{"compound": "Mn2SrO4", "space_group": "#40", "method": "r²SCAN+U", "density [g/cm³]": 5.25, "energy above competing phases [meV/atom]": 39}
{"compound": "Rb2AgCuF6", "space_group": "I4/mmm", "method": "r2SCAN meta-GGA", "formation energy [eV/atom]": -2.25}